optB88-vdW run on Sc2PtPd (No. 123), neutral palladium on the platinum site (PdPt), 32-atom cell, chemical potentials of the pure elements (remark: doubtful: it includes the strain energy of another functional's geometry) finished: formation enthalpy = 0.71 eV
MACE-MPA-0 (machine-learned potential) run on La2Au3Zn4Ga (No. 115), neutral gold on the lanthanum site (AuLa), 30-atom cell, chemical potentials of the pure elements finished: formation enthalpy = 2.88 eV
MACE-MPA-0 (machine-learned potential) run on Dion–Jacobson CsBa2Nb3O10, neutral oxygen vacancy defect (VO) (site 4 of 4), 32-atom cell, chemical potentials of the pure elements finished: formation enthalpy = 5.24 eV
BEEF-vdW run on Ti2Nb4CN5 (No. 1), neutral niobium vacancy defect (VNb) (site 1 of 4), 36-atom cell, chemical potentials of the pure elements (remark: doubtful: it includes the strain energy of another functional's geometry) finished: formation enthalpy = 1.17 eV